Computed values

crystal, symmetry, theory, hole mass (harmonic mean over directions) [m_e]
WMo3S6Se2, #8, r²SCAN+rVV10, 0.776